First-principles data

| Formula | Space group | System | Functional | Result |
|---|---|---|---|---|
| orthorhombic PdSn | - | uniaxial strain ε = +0.8% along [010] | DFT-PBEsol | N(E) within ~0.2 eV of EF 0.238 states/eV per atom |
| tetragonal TaW6Cu | P4/mmm | - | r2SCAN+rVV10 | N(E) within ~0.2 eV of EF 0.539 states/eV per atom |
| tetragonal V3Re5 | P4/mmm | - | DFT-r2SCAN | N(E) within ~0.2 eV of EF 0.711 states/eV per atom |
| Ti4C2SnPb | P2/m | - | MS0 | N(E) within ~0.2 eV of EF 0.593 states/eV per atom |
| Ba4Ir2AuZn | P-6m2 | - | r2SCAN+rVV10 | N(E) within ~0.2 eV of EF 0.755 states/eV per atom |
| tetragonal HfRh4In2Si | P4/mmm | - | DFT-PBEsol | N(E) within ~0.2 eV of EF 0.488 states/eV per atom |
| cubic ordered PuSe0.25S0.75 | Pm-3m | (001) biaxial strain, ε = +0.8% | SCAN+rVV10 | N(E) within ~0.2 eV of EF 3.309 states/eV per atom; spin polarization ratio near the Fermi energy 93.89 %; highest spin moment of any atom 5.546 Bohr magnetons |
| orthorhombic WAlO4 | Cmmm | uniaxial strain ∥ [010]: +1.5%, transverse dimensions constant | r2SCAN-L | N(E) within ~0.2 eV of EF 0.181 states/eV per atom |